{"formula": "interstitial C at the asymmetric 86° grain boundary (8 -9 1 5)/(4 -3 -1 -15) in hcp Ru", "case": "site ranked 17 of 84 from the most stable by a learned potential, 0.97 solute atoms per nm²", "xc": "r2SCAN + Landauer transport", "remark": "this method missed its lab check on pure metals' clean boundaries", "excess specific resistance relative to the clean boundary [fΩ m²]": -0.016, "area-specific resistance [fΩ m²]": 0.798, "⟨R⟩ for electrons impinging from the (8 -9 1 5) grain [%]": 53.7, "⟨R⟩ for electrons impinging from the (4 -3 -1 -15) grain [%]": 59.7, "conductance per area from the Landauer formula [×10¹⁵ S/m²]": 0.7106}
{"formula": "chlorine-containing Σ = 7 (321)[-111] symmetrical tilt boundary in face-centred cubic Ir", "case": "Ir-site substitution, solute areal density 3.62 nm⁻²", "xc": "PBEsol + Landauer transport", "remark": "the same calculation in r2SCAN missed its lab check on pure metals' clean boundaries; the solute changed the boundary's structure; may not be converged", "excess specific resistance relative to the clean boundary [fΩ m²]": 0.004, "area-specific resistance [fΩ m²]": 0.728, "mean electron reflectance [%]": 59.5, "conductance per area from the Landauer formula [×10¹⁵ S/m²]": 0.8176}
{"formula": "interstitial N at the (101) twin boundary of C54-TiSi2", "case": "1.24 solutes/nm², a < b < c setting", "xc": "LAK + Landauer transport", "remark": "the same calculation in r2SCAN missed its lab check on pure metals' clean boundaries; may not be converged", "excess specific resistance relative to the clean boundary [fΩ m²]": 0.205, "area-specific resistance [fΩ m²]": 1.17, "mean electron reflectance [%]": 43.1, "conductance per area from the Landauer formula [×10¹⁵ S/m²]": 0.3683}
{"formula": "B at the Σ3 (111)[1-10] STGB in bcc W", "case": "interstitial site, solute coverage 5.75 atoms/nm²", "xc": "LAK + Landauer transport", "remark": "the same calculation in r2SCAN missed its lab check on pure metals' clean boundaries; may not be converged", "excess specific resistance relative to the clean boundary [fΩ m²]": 0.48, "area-specific resistance [fΩ m²]": 2.15, "mean electron reflectance [%]": 61.3, "conductance per area from the Landauer formula [×10¹⁵ S/m²]": 0.2851}
{"formula": "S at the (114)[1-10] Σ9 STGB of fcc Cu", "case": "Cu-site substitution, solute areal density 0.92 nm⁻²", "xc": "r2SCAN + Landauer transport", "remark": "this method missed its lab check on pure metals' clean boundaries; a lower structure may exist; may not be converged", "excess specific resistance relative to the clean boundary [fΩ m²]": 0.115, "area-specific resistance [fΩ m²]": 0.232, "mean electron reflectance [%]": 20.8, "conductance per area from the Landauer formula [×10¹⁵ S/m²]": 0.8962}
{"formula": "Mo-site Zn in the (112)[1-10] symmetric tilt GB of MoSi2 (C11b)", "case": "with 2.44 solute atoms per square nanometre", "xc": "r2SCAN + Landauer transport", "remark": "this method missed its lab check on pure metals' clean boundaries; may not be converged; sensitive to the cell, as the crystal has few channels", "excess specific resistance relative to the clean boundary [fΩ m²]": -7.7, "area-specific resistance [fΩ m²]": 7.13, "mean electron reflectance [%]": 48.1, "conductance per area from the Landauer formula [×10¹⁵ S/m²]": 0.06741}
{"formula": "Si solute at the Σ5(001) twist GB in bcc Mo", "case": "Mo-site substitution, solute areal density 2.01 nm⁻²", "xc": "r2SCAN + Landauer transport", "remark": "this method missed its lab check on pure metals' clean boundaries; may not be converged", "excess specific resistance relative to the clean boundary [fΩ m²]": -0.030, "area-specific resistance [fΩ m²]": 1.09, "mean electron reflectance [%]": 57.3, "conductance per area from the Landauer formula [×10¹⁵ S/m²]": 0.5266}
{"formula": "θ-CuAl2 (101)[010] STGB with interstitial O", "case": "with 4.34 solute atoms per square nanometre", "xc": "PBEsol + Landauer transport", "remark": "the same calculation in r2SCAN missed its lab check on pure metals' clean boundaries; a lower structure of the clean boundary exists", "excess specific resistance relative to the clean boundary [fΩ m²]": 0.271, "area-specific resistance [fΩ m²]": 0.910, "mean electron reflectance [%]": 47.9, "conductance per area from the Landauer formula [×10¹⁵ S/m²]": 0.5264}